First-principles data

GeSi2O6 [C2], -0.5% isotropic strain within the (001) plane by mBJ => calculated minimum direct band gap 7.507 eV
In2VPO8 [Amm2], (001) in-plane biaxial strain of +3.6%, no out-of-plane cell relaxation by PBEsol (remark: doubtful) => hole eff. mass (directional harmonic avg.) 2.530 m₀